First-principles data

[DFT (r2SCAN)] Pt at the coincidence interface of Mo(110) with β-Si3N4(0001), one solute atom per 1.05 nm², matched at 15:2 surface cells, rotated by 19.5°, Si3N4 strained by 3.6% and 1.5% (remark: not checked against measurements; an idealized interface, with no sites tried inside the Si3N4; the fracture surfaces are metastable): free-surface segregation energy from a substitutional site in bulk Mo (negative if bound) (solute on the Mo fracture surface) = -1.30 eV
[DFT (r2SCAN)] Mn at a Σ = 13 (510)[001] symmetric tilt GB in body-centred cubic Mo, one solute per 0.76 nm² of boundary area (remark: not checked against measurements): free-surface segregation energy from a substitutional site in bulk Mo (negative if bound) (solute at its most stable site on either fracture surface) = -1.39 eV